[PBEsol] Ga-doped polar orthorhombic Hf0.5Zr0.5O2 (Pca2₁) with Ga on 12.5% of cation sites and charge-compensating vacancies on 3.12% of O sites, stress-free, one quasi-random Hf14Zr14Ga4O62 cell, uniform polarization reversal with oxygen crossing the cation planes, through Pbcm (remark: the same calculation in r2SCAN+rVV10 missed its lab check; includes an atom's hop to another site; real films switch at far lower fields): intrinsic coercive field from the path's steepest slope (forward) = 16.1 MV/cm, intrinsic coercive field from the path's steepest slope (backward) = 13.8 MV/cm
[RPBE on rescaled r²SCAN geometries] Ni-Al compound NiAl [Pm-3m, #221], suspended (111)-oriented film, 1.07 nm in thickness,, 13 atomic layers, both faces Al-terminated (remark: not checked against measurements): excess energy over the bulk crystal (0 K, surplus atoms referred to Al metal) = 0.190 eV/atom, excess energy per nominal surface area (0 K, surplus atoms referred to Al metal) = 1.34 J/m²
[ωB97M-V//ωB97X-D3(BJ)] gaseous RhF2(NH2), name: amidodifluororhodium (remark: a ground state's spin is unsure): Rh 4d share of the orbital emptied by vertical ionization = 74 %, F 2p share of the orbital emptied by vertical ionization = 16 %, Rh 5s share of the orbital emptied by vertical ionization = 5 %, root-mean-square radius of the orbital emptied by vertical ionization = 1.2 Å
[HSE06 on r²SCAN geometries] amorphous InGaZnO4 quenched at 270 K/ps, O atom (bonded to 2 In and 2 Zn at 1.95 to 2.27 Å), defect-free, quenched sample 2 (remark: such values missed their lab check; a learned potential made the glass): quadrupole coupling C_Q of ¹⁷O = 2.51 MHz
[HSE06] beta-Ga2O3 [C2/m], vacancy of Ga, charge -2, spin 1/2, on the Ga site with 4 O at a mean 1.84 Å, about Cs symmetry, nucleus: O with 2 Ga at 1.98 Å, with the most spin (remark: the state is in doubt): isotropic ¹⁷O hyperfine coupling a = -46.3 MHz, axial ¹⁷O hyperfine coupling b (A∥ = a + 2b) = -135 MHz, quadrupole coupling eQVzz/h of ¹⁷O = -14.7 MHz, field-gradient asymmetry η = 0.30, net spin on the atom (in its Voronoi cell) = 0.933 electrons, net s spin on the atom (in its PAW sphere) = 0.013 electrons
[r2SCAN] molybdenum silicide (MoSi2) [I4/mmm, #139], C11b structure, in shear on (001) along [100], other stresses relaxed (remark: not checked against measurements): engineering shear strain at the peak stress = 23.9 %
[r²SCAN+rVV10] α-cristobalite SiO2(101) with 4.9 single silanols per nm², reaction O-SiMe3* + NH3 → O-H* + SiMe3(NH2) (inhibitor's displacement; following O-H* + SiMe3(NMe2) → O-SiMe3* + HNMe2; the grafted Si is bonded to one O of the surface), 1.63 nm² cell (remark: not checked against measurements): adsorption energy before reaction (negative if bound) = -0.72 eV, reaction energy (from the separated reactants to the separated products) = 1.05 eV, reaction energy (from the separated reactants to the adsorbed products, before desorption) = 0.18 eV, desorption energy of the gaseous product = 0.86 eV
[r2SCAN] GaN (wurtzite), Sr content 8.33% and Si content 8.33% of cation sites, stress-free, one quasi-random Ga40Sr4Si4N48 cell, single domain (remark: not checked against measurements): piezoelectric constant e33 = 0.88 C/m², piezoelectric constant e31 = -0.29 C/m², piezoelectric constant e15 = -0.32 C/m², piezoelectric constant e31,f of a clamped film = -0.57 C/m²
[HSE06 on r²SCAN+rVV10 geometries] tetragonal (P42/nmc) ZrO2 with Si on 6.25% of the cation sites, stress-free, one quasi-random Zr30Si2O64 cell (remark: the same calculation in r2SCAN+rVV10 missed its lab check): energy relative to the polar Pca21 phase = -31.5 meV per formula unit
[TASK] interstitial H near the interface of SiO2 on Si(110), 2.2 Å into the Si from interface 1, bonded to 2 Si at charge +1, bonded to 1 Si at charge -1 (remark: one site in one model; the same calculation in HSE06 missed its lab check): effective correlation energy U (charge 0) = -0.56 eV
[r²SCAN on r²SCAN+rVV10 geometries] amorphous Si3N4 with 4.3 NH2 and 4.3 NH per nm², intact adsorbed BF3, coverage 0.86 per nm² (remark: one small patch, and a learned potential made the glass; the surface is metastable, as it has a lower form): shift of the vacuum level by the adsorbate (relative to the adsorbate-free surface) = 0.91 eV
[r²SCAN ΔSCF] In-Ga-Zn oxide (amorphous, 3:2:1 metal atomic ratio), metal atom (of those within 4 Å) whose 1s level changes most at an O vacancy (charge +2) (remark: not checked against measurements; a learned potential made the glass; without the cell's charged background, about 0.2 eV higher per unit of positive charge): core-level In 3d binding-energy shift (relative to its element's mean in the defect-free film, mean over 4 sites where that is In) = 0.40 eV, core-level In 3d binding-energy shift (relative to its element's mean in the defect-free film, lowest of 4 sites where that is In) = 0.19 eV, core-level In 3d binding-energy shift (relative to its element's mean in the defect-free film, highest of 4 sites where that is In) = 0.68 eV
[PBEsol on r²SCAN geometries] Ti-Al compound TiAl3 [I4/mmm, #139], Hf solute, rich limits set by the pure elements or spontaneous vacancies, ignoring other compounds (remark: the same calculation in r2SCAN missed its lab check; this route is in doubt): equilibrium activation energy of diffusion by Al vacancies, from its most stable site (Ti-rich) = 2.98 eV, equilibrium activation energy of diffusion by Al vacancies, from its most stable site (Al-rich) = 5.53 eV
[r2SCAN] Cl segregated to the coincidence interface between Cu(111) and Al-terminated wurtzite AlN(0001), most stable site, one solute atom per 0.72 nm², matched at 13:9 surface cells, rotated by 13.9°, AlN strained by -2.2% and -2.2% (remark: an idealized interface, with no sites tried inside the AlN): shortest Cl-Al distance from the solute = 2.24 Å, shortest Cl-Cu distance from the solute = 2.62 Å, Bader charge of the Cl solute = -0.78 e, Voronoi volume of the Cl solute = 15.0 Å³
[rev-vdW-DF2] bond scission of adsorbed Ta(CH3O)3 that gives Ta(CH3O)2* and CH3O* on the Al-terminated (110) surface of Al3Ta (remark: this method missed its lab check): activation barrier from the adsorbed reactant = 0.73 eV
[r²SCAN on r²SCAN+rVV10 geometries] clean Ru(0001), C atom (in C8H8O2Ru; bonded to H, 2 C and Ru; one of 4 alike) of reacted tricarbonyl(1,3-cyclohexadiene)ruthenium (split into C8H8O2Ru (on Ru) and CO (on Ru)), coverage 0.99 per nm² (remark: other products may be lower): Bader charge of C (ground state) = -0.13 e, range of the initial-state C 1s shifts over the like atoms (highest less lowest) = 0.20 eV
[r2SCAN] Al-terminated C2/m CuAl(001) with one adsorbed C atom per cell, cut with its top layer 0.22 Å above the next (Al) layer, termination variant 1, 146 Å² surface cell, cell with β = 125° (remark: the bare face reconstructs in this cell): mean Al-C bond length between added atoms and the substrate = 1.97 Å
[r²SCAN+rVV10] zinc on the boron site in freestanding monolayer h-BN (remark: depends on the cell's size; not checked against measurements): formation energy when neutral (from hcp Zn and α-B) = 6.83 eV
[ωB97M-V//ωB97X-D3(BJ)] the gas-phase dissociative ionization e⁻ + AsCl2(NCO) → AsCl2⁺ + NCO + 2 e⁻ (remark: not checked against measurements): thermochemical threshold energy at 0 K = 11.83 eV
[harmonic transition-state theory on optB88-vdW//rev-vdW-DF2] reaction CHC* → CH* + C* on Co/Si-terminated CoSi(100) precovered with 12.8 Si per nm², 1.17 nm² cell (remark: the same calculation in rev-vdW-DF2 missed its lab check on clean surfaces' barriers; the surface itself rearranges; the barrier may be too high, as the path starts above the reactants' lowest state; the products may have a lower form, or attract): log10 of the backward rate constant in s⁻¹ (300 °C, per site at unit coverages) = 6.2
[PBE0-D3(BJ) on r²SCAN+rVV10 geometries] amorphous Al2O3, one Kr atom, at one cell's lowest site, centred 0.66 Å from the nearest atom of the undisturbed glass, closest contact Kr to O 2.94 Å (remark: not checked against measurements; a learned potential made the glass; bonds of the glass change): solution energy (from the free gas, negative if bound) = 2.25 eV
[HSE06+rVV10 on r²SCAN+rVV10 geometries] one Pd atom on a perfect, vacancy-free 1T-PtS2 ML sheet (freestanding) (remark: the same calculation in r2SCAN+rVV10 missed its lab check): binding energy (at its deepest site, against the free atom, positive if bound) = 2.12 eV, energy relative to the free atom (at the transition state for passing through) = 1.63 eV
[ωB97M-V//ωB97X-D3(BJ)] the gas-phase dissociation GeCl3(NHMe)⁻ → GeCl2(NHMe) + Cl⁻ (remark: not checked against measurements): dissociation energy at 0 K = 1.71 eV
[optB88-vdW//rev-vdW-DF2] IrH(PF3)4 adsorbed on Si-terminated IrSi(011) (axes b < a < c) precovered with 5.1 Cl per nm², 1.57 nm² cell (remark: the same calculation in rev-vdW-DF2 missed its lab check on clean surfaces; it binds differently on the clean surface): change in adsorption energy from the clean surface (positive if weaker) = 0.57 eV